Computed values

Formula & Case & Functional & Remark & ¹⁷O C_Q [MHz] \\
\hline
a-InGaZnO₄ (cooling rate 3 K/ps) & O atom (bonded to 2 Ga and 1 Zn; 3.44 Å from the defect) at interstitial H (charge +1; as a hydroxyl; nearest metals Zn at 2.3 Å, In at 2.7 Å, In at 2.7 Å, In at 2.8 Å and Zn at 3.0 Å) & HSE06 on r²SCAN geometries & such values missed their lab check; a learned potential made the glass & 5.15 \\